| formula | case | theory | remark | quadrupole coupling C_Q of ¹⁷O [MHz] |
|---|---|---|---|---|
| amorphous InGaZnO4 of low density (5.53 g/cm³) | O atom (bonded to 4 In; 2.92 Å from the defect) at an O vacancy holding two H (charge 0; as two H on metals; the missing O was bonded to 2 In and 1 Zn; nearest metals In at 2.0 Å, Zn at 2.1 Å, In at 2.1 Å, Zn at 3.6 Å and Zn at 3.6 Å) | HSE06 on r2SCAN geometries | such values missed their lab check; a learned potential made the glass | 1.97 |